Formula, Space group, Case, Method, Calculated band gap Eg [eV]
As1 B5 P2 Sb2, "C2, No. 5", "(100) face, 7.7 Å slab", SG4, 0.2